First-principles data

- P-1 HfZrO4(101) [baddeleyite (-101)] on C2/m MgV2O6(001): r2SCAN+rVV10 with HSE06 band edges barrier height for holes going from HfZrO₄ to MgV₂O₆ 0.27 eV, barrier height for electrons going from MgV₂O₆ to HfZrO₄ 1.65 eV
- Fm-3m Al(111) on Pbcm TlF(100): r2SCAN+rVV10 with HSE06 band edges (remark: this method failed a lab check: a barrier's change between two metals on one substrate) Schottky barrier height for electrons 1.03 eV, Schottky barrier height for holes 2.46 eV
- Y3Cu on amorphous ZrO2: r2SCAN with HSE06 band edges (remark: a learned potential made the glass; doubtful) Schottky barrier height for holes 4.34 eV
- HfGeTe₄ (010) (Cmc2₁) on SiSe₂ (110) (Ibam): r2SCAN+rVV10 with HSE06 band edges barrier height for holes going from HfGeTe₄ to SiSe₂ 1.71 eV, barrier height for electrons going from SiSe₂ to HfGeTe₄ -0.29 eV
- film of LaOCl (001) (P4/nmm) on Cu (100) (Fm-3m): r2SCAN+rVV10 (remark: this method missed its lab check) bulk static dielectric constant of the film material along the film normal 10.5, bulk ε_∞,zz of the film material (z along the film normal) 3.95
- interface of Sn₀.₀₃₁₂₅Ge₀.₉₆₈₇₅ with AlP₀.₄₃₇₅As₀.₅₆₂₅, strained to Ge (110): HSE06 with spin–orbit coupling (remark: this method failed a lab check: barrier for electrons) barrier height for electrons going from Sn0.03125Ge0.96875 to AlP0.4375As0.5625 -0.065 eV
- Nb₃Cu in contact with a-ZrO₂: DFT (r2SCAN) (remark: a learned potential made the glass) workfunction of the detached gate metal 3.872 eV, unrelaxed work of adhesion 2.938 J/m^2
- P63/mmc Zn(0001) on P-4m2 InGaSb2(100) [zincblende (110)]: r2SCAN+rVV10 (remark: this method failed a lab check: work of separation) work of interfacial separation 0.68 J/m^2
- film of AlP (110) (F-43m) on CuBr (110) (F-43m): r2SCAN+rVV10 work of separation (WoS) 1.25 J/m^2, shortest interatomic distance across the interface 2.18 Å, interfacial dipole 0.35 eV
- ZnSnAs₂ (100) (I-42d) on InGaAs₂ (001) (P-4m2) [zincblende (100)], lattice match 3: hybrid DFT (HSE06) (remark: not checked against measurements) barrier height for holes going from ZnSnAs₂ to InGaAs₂ 0.04 eV, barrier height for electrons going from InGaAs₂ to ZnSnAs₂ 0.11 eV
- pseudobrookite-type Ta₃N₅ (011) covered by Bi (0001): r2SCAN+rVV10 (remark: this method failed its lab check) work of separation (WoS) 0.46 J/m^2, work of adhesion W_ad (at most 2γ_metal) 0.46 J/m^2
- SiO₂(amorphous)/HfO₂(largely crystalline) with a layer of 75% Sr–25% B mixed oxide: r2SCAN with HSE06's opening (remark: a learned potential made the glass) calculated E_g(slab) 4.722 eV
- film of YCo₅ on ZnO (0001): DFT (r2SCAN) interfacial energy per unit area (γ_int) -1.64 J/m^2
- amorphous Zr0.9La0.1O1.42N0.35 on monolayer WS2: DFT (r2SCAN) (remark: a learned potential made the glass; this method failed its lab check) volumetric mass density of the gate dielectric 5.459 g/cm³, gate dielectric optical permittivity ε_opt 5.147
- film of TaS₂ on 4H-SiC (000-1): r2SCAN with HSE06 band edges (remark: this method failed its lab check) Schottky barrier height for electrons 2.27 eV, Schottky barrier height for holes 0.86 eV
- film of Sm (0001) (P6₃/mmc) on CaS (100) (Fm-3m): r2SCAN+rVV10 shortest interatomic distance across the interface 2.86 Å, interfacial dipole 1.15 eV
- lithiophosphate-type Li₃PO₄ (110) covered by Ru (0001): r2SCAN+rVV10 interfacial distance 2.26 Å
- film of Nb₃Ga on β-Ga₂O₃ (001): r2SCAN with HSE06 band edges (remark: this method failed its lab check) Schottky barrier height for electrons 0.26 eV, Schottky barrier height for holes 3.92 eV
- interface of Ca₀.₅Ba₀.₅TiO₃ with SrSnO₃, strained to KTaO₃ (001): a dielectric-dependent hybrid with spin–orbit coupling (remark: this method failed a lab check: barrier for electrons) barrier height for electrons going from Ca0.5Ba0.5TiO3 to SrSnO3 0.266 eV
- Rh2Sn on AlN(000-1): r2SCAN with HSE06 band edges (remark: this method failed its lab check) Schottky barrier height for electrons 3.95 eV, Schottky barrier height for holes 1.66 eV
- film of CoSi on ZnTe (110): r2SCAN with HSE06 band edges (remark: this method failed a lab check: a barrier's change between two contacts on one III–V crystal; this method failed a lab check: a barrier's change between two nitrides or other such compounds on Si or Ge) Schottky barrier height for electrons 1.05 eV, Schottky barrier height for holes 0.90 eV
- Si0.28125Ge0.71875/Si0.75Ge0.25 on Si0.25Ge0.75(001): HSE06 with spin–orbit coupling barrier height for electrons going from Si₀.₂₈₁₂₅Ge₀.₇₁₈₇₅ to Si₀.₇₅Ge₀.₂₅ -0.467 eV, barrier height for holes going from Si₀.₂₈₁₂₅Ge₀.₇₁₈₇₅ to Si₀.₇₅Ge₀.₂₅ 0.253 eV, calculated energy gap of Si₀.₂₈₁₂₅Ge₀.₇₁₈₇₅ 0.917 eV, calculated energy gap of Si₀.₇₅Ge₀.₂₅ 0.704 eV
- Ge0.9375Sn0.0625/ZnSe on Ge(110): HSE06 with spin–orbit coupling barrier height for holes going from Ge₀.₉₃₇₅Sn₀.₀₆₂₅ to ZnSe 1.697 eV, calculated energy gap of Ge₀.₉₃₇₅Sn₀.₀₆₂₅ 0.482 eV, calculated energy gap of ZnSe 2.319 eV
- C2/m Ta2Te3(20-1) on I41/a SrWO4(101): r2SCAN+rVV10 shortest interatomic distance across the interface 3.18 Å, interfacial dipole 0.22 eV
- film of SrRuO₃ (100) (Pnma) on SrCN₂ (01-12) (R-3m): r2SCAN+rVV10 (remark: this method failed a lab check: work of separation) work of interfacial separation 1.48 J/m^2
- ZrMo2 on c-BN(110): DFT (r2SCAN) interfacial energy per unit area (γ_int) 3.11 J/m^2
- monolayer GeSe stacked on monolayer TiNBr: HSE06 with r2SCAN's spin-orbit shift (remark: unreliable, as it has next to no gap) calculated energy gap of TiNBr 1.597 eV, calculated energy gap of GeSe 1.819 eV
- 1L-α-In₂Se₃ (octahedral In down) contacted by CoSi₂ (111): r2SCAN+rVV10 (remark: the sheet didn't stay whole) rigid work of separation 1.265 J/m^2, interlayer distance 2.101 Å, WF of the contact 5.223 eV, change in E_vac after adding the 2D layer -1.203 eV
- interface of InSb₀.₃₁₂₅P₀.₆₈₇₅ with AlSb, strained to GaSb (001): HSE06 with spin–orbit coupling calculated energy gap of AlSb 1.456 eV
- film of Zr₃Au on O-terminated diamond (111): r2SCAN with HSE06 band edges (remark: this method failed its lab check) Schottky barrier height for electrons 4.02 eV, Schottky barrier height for holes 1.28 eV
- film of W (110) (Im-3m) on GaSb (110) (F-43m): r2SCAN+rVV10 (remark: this method failed a lab check: work of separation) work of interfacial separation 2.42 J/m^2
- scheelite-type BaWO₄ (001) covered by In (101): r2SCAN+rVV10 with HSE06 band edges Schottky barrier height for electrons 1.86 eV